Simulation summary

When KNd2NbO6 (C2/m) is calculated with r²SCAN, the shear elastic modulus is 53 GPa and the elastic modulus (E) is 136 GPa.

When monoclinic MgIn8Ga16Al6PoO48 (C2, monoclinic) is calculated with HSEsol, the ΔH_f is -2.12 eV atom⁻¹.

When AlB2-type scandium diboride is calculated with r²SCAN, the surface energy of the most stable facet and termination is 2.45 J/m² and the work function ϕ of the energetically favoured termination of the easiest-to-form crystal face is 3.74 eV.

We ran r²SCAN on cubic HfMo2 intermetallic (Fd-3m, cubic) and found that its shear elastic modulus is 71 GPa and its elastic modulus (E) is 192 GPa.

We ran r²SCAN on rhombohedral Ta2Mn3Ir intermetallic (R-3m, rhombohedral) and found that its net magnetization is 0.00 Bohr magnetons per atom.

When tetragonal Zr4CoPd intermetallic (I422, tetragonal) is calculated with r²SCAN, the crystal density is 7.59 g/cm3, the ΔE vs. competing phases is 61 meV/atom, the cohesive energy is 5.55 eV atom⁻¹ and the N(E_F) is 1.09 per eV per atom.

When monoclinic Pt6Si5 (platinum silicide) (P21/m, monoclinic) is calculated with r2SCAN+rVV10, the crystal density is 13.05 g/cm3, the ΔE vs. competing phases is 0 meV/atom, the cohesive energy is 6.23 eV atom⁻¹ and the N(E_F) is 0.12 per eV per atom. When Pt6Si5 (P21/m) is measured, the density is 13.373 g/cm³ (X-ray).

When orthorhombic Ba2PtAu intermetallic (Amm2, orthorhombic) is calculated with r²SCAN, the cell volume per atom is 31.5 Å³ per atom.

We ran r2SCAN+rVV10 on the (11-22) surface of hexagonal BaAg3Zn2 intermetallic (P6/mmm, hexagonal) and found that its electron work function is 3.30 eV.

We ran RPBE on the (01-12) surface of rhombohedral CaTiO3 (calcium titanium oxide) (R-3, rhombohedral) and found that its E_ad of H using RPBE is 0.89 eV.

When monoclinic AgHgBr3 (silver mercury bromide) (P21/m, monoclinic) is calculated with r2SCAN+D4, the ΔH_f is -0.47 eV atom⁻¹.

We ran r²SCAN on hexagonal Au2Ga2Sb (gold gallium antimonide) (P63/mmc, hexagonal) and found that its ΔH_f is -0.13 eV atom⁻¹.

We ran DD-r2SCANH with spin-orbit coupling on Mg3CdS4 (P-4m2) and found that its E_g^dir − E_g (DD-r2SCANH) is 0.00 eV.

We ran GW (G0W0@r2SCAN) on monoclinic Sr2Sc2O5 (strontium scandium oxide) (C2/m, monoclinic) (start: r²SCAN) and found that its computed E_g is 5.80 eV.

When rhombohedral La2TeI2 (R-3m, rhombohedral) (orbitals: I La Te) is calculated with r2SCAN+D4, the Te p-orbital character of the states at E_F in the freestanding monolayer is 1 %.

When orthorhombic VMnP2 (vanadium manganese phosphide) (Pmc21, orthorhombic) (NM calculation) is calculated with r²SCAN, the ΔH_f is -0.62 eV atom⁻¹.

When the (110) surface of BaMg9Ag2 (I41/amd) is calculated with r²SCAN, the electron work function is 3.13 eV.

When Cu on Cd's site in Cu2CdGeSe2S2 (C2) is calculated with r2SCAN, against HSE06's band edges, the acceptor transition level relative to the valence band maximum is 0.06 eV and the energy separation between the deepest defect level and the nearest band edge is 0.06 eV.

When pyrochlore gadolinium ruthenate is calculated with HSE, the computed E_g is 1.56 eV.

When tetragonal Ca5Ge2Bi (I4/mcm, tetragonal) is calculated with r2SCAN+rVV10, the shear elastic modulus is 33 GPa and the elastic modulus (E) is 79 GPa.

When trigonal NaZr3Te6 (sodium zirconium telluride) (P-3m1, trigonal) is calculated with optB86b-vdW, the crystal density is 6.08 g/cm3, the ΔE vs. competing phases is -2 meV/atom and the N(E_F) is 0.38 per eV per atom.

We ran HSE on triclinic SrAs2S4 (P1, triclinic) and found that its computed E_g is 2.17 eV.

We ran r2SCAN+U on Li3Cr2VO6 (C2/m) and found that its ΔH_f is -2.43 eV atom⁻¹.

When the (02-3) surface of triclinic La8Sc7AlO24 (lanthanum scandium aluminum oxide) (P-1, triclinic) is calculated with r²SCAN, the surface energy σ is 1.23 J/m².